Computed values

Formula & Space group & System & Theory & Computed energy gap [eV] \\
\hline
NiGe (nickel monogermanide) & #12 & +0.5% biaxial strain in the (001) plane & HSE06 & 0.00 \\